We ran DFT (PBEsol) on MnPd2Pt (P4/mmm, #123) and found that its elastic modulus C12 is 160.2 GPa, its elastic modulus C13 is 172.2 GPa, its elastic modulus C33 is 279.0 GPa, its elastic modulus C44 is 111.5 GPa, its maximum local spin moment is 3.784 μ_B and its Poisson's ratio from the Hill-averaged bulk and shear moduli is 0.323.

When MnSeF (P3m1, #156) is calculated with rVV10, the elastic modulus C12 is 56.36 GPa, the elastic modulus C13 is 18.81 GPa, the elastic modulus C33 is 33.98 GPa, the elastic modulus C44 is 4.78 GPa, the maximum local spin moment is 3.787 μ_B and the Poisson's ratio from the Hill-averaged bulk and shear moduli is 0.377.